First-principles data

Task: estimate the r²SCAN result for Nb4WCr3N4 (Amm2) (uniaxial strain ∥ [100]: -0.5%).
Answer: average DOS within approximately ±0.4 eV of the Fermi level 0.347 states/eV per atom, energy relative to the unstrained structure 0.428 meV atom⁻¹ and applied uniaxial stress (σ > 0 for tension) -2.401 GPa

Task: estimate the HSE06+D3 result for copper(I) cyanide (P6mm) (in the AuCN lattice).
Answer: average nearest-neighbour interatomic distance 1.427 Å and average distance from the Cu site to its 2 nearest neighbors 1.952 Å

Q: What does PBEsol give for NiIrPt4Al8 (P2/m)?
A: The frequency of the lowest Γ-point optical mode (negative values denote imaginary frequencies) is 71.12 1/cm.

Q: What does SevenNet-l3i5 (machine-learned potential) give for In2BPAs2 (Imm2) (remark: without LO-TO splitting)?
A: The ω_max(Γ) is 596 1/cm.